non-crystalline HfO₂ carrying 6.7 fluorine atoms per nm² of surface, surface F atom (bonded to Hf; accepting an H bond from O; 0.7 Å below the adsorbate-free surface's top heavy atom; one of 2 alike) beside intact adsorbed HCOOH, surface coverage 0.84 nm⁻² by PBEsol ΔSCF on r²SCAN+rVV10 geometries (remark: its lab check passed, but had no case like this; one small patch, and a learned potential made the glass; the surface is metastable, as it has a lower form; at best metastable, as a reacted form is lower; a bond of the surface opens) -> F 1s binding energy (referenced to the vacuum level of the adsorbate-free surface, calibrated to one measured line) 690.44 eV
surface-hydroxylated m-ZrO₂(1̄11) (4.5 OH_br/nm²), F atom (bonded to C; accepting an H bond from O; one of 3 alike) of intact adsorbed hexafluorobutadiene, surface coverage 0.75 nm⁻² by HSE06 ΔSCF on r²SCAN+rVV10 geometries (remark: its lab check passed, but had no case like this; less sure, as electrons probably drifted into a level that the hole pulls down) -> F 1s binding energy (referenced to the vacuum level of the adsorbate-free surface, calibrated to one measured line) 691.48 eV
F-covered AlN(0001) (3 F per 4 topmost Al), surface F atom (bonded to Al; accepting an H bond from N; 0.1 Å below the adsorbate-free surface's top heavy atom; F-Al 1.67 Å; one of 3 alike) beside intact adsorbed NH3, surface coverage 1.00 nm⁻² by HSE06 ΔSCF on r²SCAN+rVV10 geometries (remark: its lab check passed, but had no case like this; the slab has an unscreened polarization field; the slab's own field lowers the top's lines by roughly 0.55 eV against the substrate's; a bond of the surface opens) -> F 1s binding energy (referenced to the vacuum level of the adsorbate-free surface, calibrated to one measured line) 690.56 eV
adsorbate-free Pt(111), F atom (in F5W; bonded to W; F-W 1.86 Å; one of 4 alike) of the adsorbed product of the step WF6 → WF5* + F*, surface coverage 0.94 nm⁻² by r²SCAN ΔSCF on r²SCAN+rVV10 geometries (remark: its lab check passed, but had no case like this; the program warned about the relaxation's electronic state; the product may have lower forms) -> F 1s binding energy (referenced to the Fermi level, calibrated to one measured line) 683.99 eV
bare (010) surface of NiSi (space group Pnma, b < a and b < c), F atom (bonded to Si; one of 2 alike) of intact adsorbed SiF2, surface coverage 0.89 nm⁻² by PBEsol ΔSCF on r²SCAN+rVV10 geometries (remark: its lab check passed, but had no case like this; the thin slab distorts; the surface is metastable, as it has a lower form; at best metastable, as a reacted form is lower) -> F 1s binding energy (referenced to the Fermi level, calibrated to one measured line) 685.60 eV
hydroxylated ZnO(101̄0) surface of wurtzite with 3.0 terminal OH, 3.0 bridging OH and 3.0 H₂O molecules per nm², F atom (in F5W; bonded to W) of the adsorbed product of the step O-H* + WF6 → O-WF5* + HF, surface coverage 0.75 nm⁻² by HSE06 ΔSCF on r²SCAN+rVV10 geometries (remark: its lab check passed, but had no case like this; the product may have lower forms; less sure, as electrons probably drifted into a level that the hole pulls down) -> F 1s binding energy (referenced to the vacuum level of the adsorbate-free surface, calibrated to one measured line) 689.91 eV
TiSi₂(001) (Strukturbericht C54, clean surface), F atom (bonded to Ti of the surface) of reacted SiMe3F (split into C3H9Si (on Si and Ti) and F (on Ti)), surface coverage 0.64 nm⁻² by RPBE ΔSCF on r²SCAN+rVV10 geometries (remark: its lab check passed, but had no case like this; the thin slab distorts; the surface is metastable, as it has a lower form; other products may be lower) -> F 1s binding energy (referenced to the Fermi level, calibrated to one measured line) 683.78 eV
bare non-crystalline Al₂O₃, F atom (bonded to Al of the surface) of reacted WF6 (split into F5W (on Al and O) and F (on Al)), surface coverage 0.90 nm⁻² by r²SCAN ΔSCF on r²SCAN+rVV10 geometries (remark: its lab check passed, but had no case like this; one small patch, and a learned potential made the glass; other products may be lower) -> F 1s binding energy (referenced to the vacuum level of the adsorbate-free surface, calibrated to one measured line) 690.54 eV
pristine (0001) facet of β-phase Si₃N₄, F atom (bonded to S; one of 5 alike) of intact adsorbed SF6, surface coverage 0.67 nm⁻² by r²SCAN ΔSCF on r²SCAN+rVV10 geometries (remark: its lab check passed, but had no case like this; the surface is metastable, as it has a lower form; at best metastable, as a reacted form is lower; less sure, as electrons probably drifted into a level that the hole pulls down) -> F 1s binding energy (referenced to the vacuum level of the adsorbate-free surface, calibrated to one measured line) 694.19 eV